DFT results

Crystal	Space group	Case	Theory	Remark	Substitution energy E_sub [eV]
Ca₂PtPd₃Ga₄	C222	Si replacing Ga (Si_Ga) (site 2 of 3), 1 out of 12	PET-OMat-S (machine-learned potential)	-	0.18
Sc2TeSe	R3m	P substituting for Te, 1 in 7	HSE06	-	-0.22
BaAuGe	P6₃/mmc	In replacing Au (In_Au), 1 out of 8	r2SCAN+SOC	doubtful: it includes the strain energy of another functional's geometry	0.02
ZrTiIr₂Co₂Zn₂	P4̄m2	Ta replacing Zr (Ta_Zr), 1 out of 4	r²SCAN	-	0.34